RhBe in Pm-3m by r2SCAN meta-GGA -> ρ 8.80 g cm⁻³, energy relative to the most stable decomposition products -70 meV per atom, E_coh 5.25 eV atom⁻¹, DOS at E_F 0.62 per eV per atom; vs experiment: density = 9.036 g/cm³ (X-ray density)
V4CdC2 in P-3m1 by r2SCAN meta-GGA -> ρ 6.69 g cm⁻³, energy relative to the most stable decomposition products 41 meV per atom, E_coh 5.45 eV atom⁻¹, DOS at E_F 0.58 per eV per atom
AcTe3 in Cmcm by vdW-DF-cx -> ρ 7.59 g cm⁻³, energy relative to the most stable decomposition products 0 meV per atom, DOS at E_F 0.24 per eV per atom
TlBaCaY(C2O4)4·8H2O in I-4 by r2SCAN+rVV10 -> ρ 2.75 g cm⁻³, E_coh 4.94 eV atom⁻¹